Within LAK, neutral Zn on the Mg site (site 2 of 3) in Mg<sub>5</sub>ZnO<sub>6</sub> in Cmmm (vs. pure elements, 24 atoms/cell) (remark: doubtful: it includes the strain energy of another functional's geometry) is found to have a formation energy E<sub>f</sub> of 2.77 eV. The (10-11) facet of CoAl in R-3m (film thickness 7.0 Å) was studied in CHGNet 0.3.0 (machine-learned potential), where its surface energy γ equals 1.05 J m-2. Within SevenNet-l3i5 (machine-learned potential), a neutral vacancy on the Ga sublattice (site 1 of 3) in InGa<sub>3</sub>O<sub>6</sub> in R3 (vs. pure elements, 40 atoms/cell) is found to have a formation energy E<sub>f</sub> of 8.69 eV. The (0001) surface of beta-Sn3N4 in P63/m (5.2 Å film) was studied in PBE, where its average nearest-neighbor distance equals 2.029 Å, its height difference between the highest and lowest nuclei in the film equals 4.697 Å and its minimum interatomic distance equals 1.964 Å. TaNb in P2<sub>1</sub>/m was studied in PBEsol, where its ΔE<sub>f</sub> equals -0.01 eV per atom. Within PBEsol, the (110) facet of V<sub>2</sub>MnCo in P4/mmm (film thickness 6.1 Å) is found to have an electron work function of 4.79 eV. The (110) surface of L10 NiFe in P4/mmm (14.0 Å film) was studied in PBEsol, where its magnetic moment equals 1.65 μB/atom. Within PBEsol, the (10-10) surface of Ni2In3 in P-3m1 (3.8 Å film) is found to have a density of states within about 0.2 eV of the Fermi energy of 0.890 states/eV per atom.